Calculated properties

Compound, Space group, System, Functional, Result
ordered W0.5Mo0.5Ge, P-6m2, -, PET-OMAD-S (machine-learned potential), shear modulus (Hill average) 103.0 GPa; Young's modulus (Hill average) 263.1 GPa; elastic constant C11 260.3 GPa; elastic constant C12 118.0 GPa; elastic constant C13 180.4 GPa; elastic constant C33 361.3 GPa
NaLi3S4, C222, -, r2SCAN, formation energy -1.00 eV/atom
CuSnZr, P63mc, "(11-20) surface, 4.4 Å film", r2SCAN+D3(BJ)-ATM, surface energy 1.56 J/m2
Al3Dy, Pm-3m, -, MS-B86bl, density of states within about 0.2 eV of the Fermi level 1.732 states/eV per atom; mean Fermi velocity 1.707 10⁵ m/s; spin polarisation near the Fermi level -82.95 %; largest spin moment on one atom 4.560 μB
C5HfTi3W, R3m, -, PBEsol, density of states within about 0.4 eV of the Fermi level 0.253 states/eV per atom
Al4TaTi, I-4m2, "neutral N at an interstitial site, 24-atom cell", PBEsol, density of states within about 0.4 eV of the Fermi level 0.517 states/eV per atom
CuAl2-type AgIn2, -, "Au-on-Ag substitution, 1 in 8", rMS-RPBEl, density of states within about 0.4 eV of the Fermi level 0.376 states/eV per atom
ordered Hf0.5Zr0.5Se1.5Te0.5, C2/m, -, HSE06+D3, calculated smallest direct gap 0.386 eV